Simulation summary

DFT (PBEsol) predicts that cubic PbClI (F-43m) (remark: doubtful: the cell is unstable against strain in DFT) has an elastic stiffness constant C11 of 61.08 GPa, an elastic stiffness constant C12 of 22.00 GPa and an elastic stiffness constant C44 of -12.09 GPa. PW91 gives hexagonal Ti₃Ir₃GeSi₂ (P-6) a formation energy of -0.9 eV per atom.